Q: What does r2SCAN give for orthorhombic titanium monosilicide(010) (Cmmm) (8.4 Å thick film)?
A: The surface energy is 1.19 J/m2.

Task: estimate the PBEsol result for TiP-type zirconium monoarsenide(11-20) (9.5 Å thick film).
Answer: surface energy 1.64 J/m2

Q: What does WC give for the (110) surface of half-Heusler TiCoSb (F-43m) (12.5 Å film) (remark: doubtful: it includes the strain energy of another functional's geometry)?
A: The surface energy is 1.98 J/m2.

Q: What does EAM (force field) give for the (100) surface of theta-Al2Cu (I4/mcm) (8.9 Å film)?
A: The surface energy is 1.14 J/m2.

Q: What does PBEsol give for monoclinic tantalum diarsenide(100) (C2/m) (12.3 Å thick film) (remark: doubtful: it includes the strain energy of another functional's geometry)?
A: The surface energy is 1.74 J/m2.

Q: What does PBE give for the (110) surface of clausthalite (lead monoselenide) (8.8 Å thick film)?
A: The surface energy is 0.24 J/m2.

Q: What does PET-OMat-S (machine-learned potential) give for tetragonal PtNi4Al5(110) (P4/mmm) (4.1 Å thick film)?
A: The surface energy is 1.49 J/m2.

Task: estimate the EAM (force field) result for L10 NiFe(101) (P4/mmm) (12.3 Å thick film).
Answer: surface energy 1.54 J/m2

Task: estimate the PET-OMat-S (machine-learned potential) result for tetragonal Mg3H2Cl4(100) (I4/mmm) (7.3 Å thick film).
Answer: surface energy 0.09 J/m2

Q: What does PBE give for monoclinic ordered CoGe0.5Si0.5(001) (P21) (13.5 Å thick film) (remark: doubtful: it includes the strain energy of another functional's geometry)?
A: The surface energy is 1.73 J/m2.

Task: estimate the PBE result for orthorhombic CoFe(100) (Cmmm) (7.1 Å thick film).
Answer: surface energy 2.54 J/m2

Q: What does PBE give for tetragonal ordered In0.2Ga0.8(100) (P4/nbm) (8.6 Å thick film) (remark: doubtful: it includes the strain energy of another functional's geometry)?
A: The surface energy is 0.42 J/m2.

Q: What does PBE give for tetragonal PtPdSi(100) (I-4m2) (4.0 Å thick film)?
A: The surface energy is 1.35 J/m2.

Q: What does AM05 give for orthorhombic In2GaAs3(100) (Imm2) (6.3 Å thick film) (remark: doubtful: it includes the strain energy of another functional's geometry)?
A: The surface energy is 0.56 J/m2.

Q: What does PBE give for orthorhombic ordered AlP0.6As0.4(100) (Imm2) (4.0 Å thick film)?
A: The surface energy is 0.64 J/m2.

Experimentally, HfC (phase not stated) has a mean surface energy of 2.13 J/m² (1723 K, multiphase equilibrium).
Task: estimate the PBEsol result for the (110) surface of zinc-blende HfC (F-43m) (3.5 Å film).
Answer: surface energy 2.10 J/m2

Task: estimate the PBE result for the (11-20) surface of stumpflite (PtSb) (8.5 Å thick film).
Answer: surface energy 0.62 J/m2

Q: What does r2SCAN+rVV10 give for trigonal C2Si(11-20) (P3m1) (8.8 Å thick film)?
A: The surface energy is 2.56 J/m2.

Task: estimate the optB88-vdW result for the (100) surface of Cs2ZrPAs (Immm) (10.4 Å film) (remark: doubtful: it includes the strain energy of another functional's geometry).
Answer: surface energy 0.33 J/m2

Q: What does PBEsol give for the (100) surface of InBi (P4/nmm) (14.7 Å film)?
A: The surface energy is 0.52 J/m2.

Q: What does rSCAN give for cotunnite-type barium dichloride(010) (4.7 Å thick film) (remark: doubtful: it includes the strain energy of another functional's geometry)?
A: The surface energy is 0.22 J/m2.

Task: estimate the PET-OMAD-S (machine-learned potential) result for cubic aluminium nitride(001) (Fm-3m) (4.0 Å thick film).
Answer: surface energy 1.49 J/m2

Task: estimate the PBE+D3 result for tetragonal lithium aluminium oxide(001) (P41212) (7.8 Å thick film) (remark: doubtful: it includes the strain energy of another functional's geometry).
Answer: surface energy 1.94 J/m2

Task: estimate the PW91 result for orthorhombic ditantalum pentoxide(010) (Cmmm) (19.5 Å thick film) (remark: doubtful: it includes the strain energy of another functional's geometry).
Answer: surface energy 0.55 J/m2

Q: What does PBEsol give for the (010) surface of Si2N2O (Cmc21) (8.3 Å film)?
A: The surface energy is 2.17 J/m2.

Q: What does PBE give for the (11-20) surface of InAlO3 (R3m) (9.8 Å film)?
A: The surface energy is 1.17 J/m2.

Task: estimate the PBE result for hexagonal Ir2GaPb(11-20) (P-6m2) (5.9 Å thick film).
Answer: surface energy 1.19 J/m2

Task: estimate the PBEsol result for cubic Ta4InTe4Se4(001) (F-43m) (5.5 Å thick film).
Answer: surface energy 0.40 J/m2

Task: estimate the MACE-MPA-0 (machine-learned potential) result for orthorhombic CoPtGe2(100) (Pmn21) (5.4 Å thick film).
Answer: surface energy 1.38 J/m2

Task: estimate the PBEsol result for the (110) surface of Fe2CoNi (P4/mmm) (6.1 Å film) (remark: doubtful: the cells may differ in a second way, such as a distortion that only some of them made, so their differences needn't come from the stated change).
Answer: surface energy 2.31 J/m2

Q: What does PET-OMAD-S+D3(BJ) (machine-learned potential) give for rock-salt silver monochloride(110) (9.6 Å thick film)?
A: The surface energy is 0.70 J/m2.

Task: estimate the MACE-MPA-0 (machine-learned potential) result for the (100) surface of IrPtO4 (Cmmm) (6.4 Å film).
Answer: surface energy 0.91 J/m2